Simulation summary

When gaseous Co(CO)2(NO)(thf) (name: dicarbonyl(nitrosyl)(tetrahydrofuran)cobalt) is calculated with ωB97X-D3(BJ), the smallest angle between Co–C and Co–O bonds at the same Co atom is 99 deg, the θ_max(C–Co–O) is 101 deg and the N-Co-O bond angle is 111 deg.